Simulation summary

- gaseous SeO2(OH), name: hydroxodioxoselenium: binary-encounter-Bethe (BEB) theory on G0W0 levels//ωB97X-D3(BJ) (remark: not checked against measurements) Maxwell-averaged electron ionisation rate coefficient ⟨σv⟩ at T_e = 2 eV 8e-17 m³/s, Maxwell-averaged electron ionisation rate coefficient ⟨σv⟩ at T_e = 3 eV 9e-16 m³/s, Maxwell-averaged electron ionisation rate coefficient ⟨σv⟩ at T_e = 5 eV 7.4e-15 m³/s, Maxwell-averaged electron ionisation rate coefficient ⟨σv⟩ at T_e = 10 eV 4.6e-14 m³/s
- gaseous GeMe3(iPr), name: isopropyltrimethylgermane: binary-encounter-Bethe (BEB) theory on G0W0 levels//ωB97X-D3(BJ) (remark: not checked against measurements) Maxwell-averaged electron ionisation rate coefficient ⟨σv⟩ at T_e = 2 eV 5e-16 m³/s, Maxwell-averaged electron ionisation rate coefficient ⟨σv⟩ at T_e = 3 eV 4.4e-15 m³/s, Maxwell-averaged electron ionisation rate coefficient ⟨σv⟩ at T_e = 5 eV 3e-14 m³/s, Maxwell-averaged electron ionisation rate coefficient ⟨σv⟩ at T_e = 10 eV 1.6e-13 m³/s
- gaseous WF2, name: tungsten difluoride: binary-encounter-Bethe (BEB) theory on G0W0 levels//ωB97X-D3(BJ) (remark: not checked against measurements; a ground state's spin is unsure) Maxwell-averaged electron ionisation rate coefficient ⟨σv⟩ at T_e = 2 eV 4.8e-16 m³/s, Maxwell-averaged electron ionisation rate coefficient ⟨σv⟩ at T_e = 3 eV 2.8e-15 m³/s, Maxwell-averaged electron ionisation rate coefficient ⟨σv⟩ at T_e = 5 eV 1.4e-14 m³/s, Maxwell-averaged electron ionisation rate coefficient ⟨σv⟩ at T_e = 10 eV 6e-14 m³/s
- gaseous ZnCl2(NMe3), name: dichloro(trimethylamine)zinc: binary-encounter-Bethe (BEB) theory on Hartree-Fock orbitals with an ωB97M-V threshold (remark: not checked against measurements) Maxwell-averaged electron ionisation rate coefficient ⟨σv⟩ at T_e = 2 eV 3.3e-16 m³/s, Maxwell-averaged electron ionisation rate coefficient ⟨σv⟩ at T_e = 3 eV 3e-15 m³/s